Computed values

Crystal & Symmetry & Functional & Density [g/cm³] & Energy above competing phases [meV/atom] & Cohesive energy [eV/atom] \\
\hline
orthorhombic AgHf$_2$O$_3$(BO$_3$) & Pbca & r2SCAN & 8.36 & 48 & 6.79 \\